Simulation summary

LuVO₃ perovskite was studied in r²SCAN+U, where its average volume per atom equals 11 Å^3/atom. Within r²SCANh, Cs₂FeO₄ (cesium ferrate) (Pnma) is found to have a formation enthalpy of -1.5 eV atom⁻¹.